Simulation summary

HISS predicts that Fe on Zn's site in wurtzite ZnO (P63mc) (net spin 5 μB at charge +1 and 4 μB at charge 0) has a ΔQ (+1/0) of 1.41 amu^½ Å and a largest shift in atomic position between the relaxed +1 and 0 charge states of 0.13 Å.